Computed values

[r2SCAN+U] GeVMoO6 (Pc): electrons per atom (filled shells, Mo 4d) = 3.7, band centre from the valence band top (filled shells, Mo 4d) = -3.86 eV, electrons per atom (filled shells, O 2p) = 4.9, band centre from the valence band top (filled shells, O 2p) = -4.09 eV
[r²SCAN] LaAlMoO6 (P312): nearest neighbours (Al–O) = 1.90 Å, nearest neighbours (Mo–O) = 1.91 Å, nearest neighbours (La–O) = 2.45 Å
[r²SCAN] Ba2IrO4 (I4/mmm) (remark: metallic, and in good metals electrons carry most of the heat): bulk over shear modulus = 2.27, longitudinal sound speed = 4.92 km/s, transverse sound speed = 2.59 km/s, mean sound speed = 2.90 km/s, Debye temperature = 347 K, minimum lattice thermal conductivity = 0.91 W/(m K)
[r²SCAN] Ra3CoN3 (P63/m): theoretical band gap with spin-orbit coupling = 0.00 eV